Formula; System; Functional; Remark; log10 uptake-rate ratio, Ru(0001) over SiOCH, at 150 °C (lower bound); Upper bound on log10 of the uptake-rate ratio, Ru(0001) to SiOCH, at 150 °C
bare Ru(0001) versus methylated amorphous SiO2 (a model of SiOCH), with 2.8 Si-CH3 and 1.4 OH per nm²; initial uptake of bis(ethylcyclopentadienyl)ruthenium with no inhibitor, precursor pressure of 10 Pa; transition-state theory on optB88-vdW//r2SCAN+rVV10 (no better than guessing on published processes); "r2SCAN+rVV10 missed its lab check on sticking probabilities; first steps on ideal surfaces, not a film's selectivity; one patch of a glass that a learned potential made; the limits are for a further step that takes 1 s or no time; the slab may have a lower form; this approach missed its lab check on selectivity; uptake on Ru(0001) may be too high; uptake on SiOCH may be too high"; 14.4; 18.1